[DFT (r2SCAN)] scandium iridium germanide ScIrGe in #189: mean Bader basin volume (Sc) = 10.4 Å³, mean Bader basin volume (Ir) = 21.8 Å³, mean Bader basin volume (Ge) = 17.0 Å³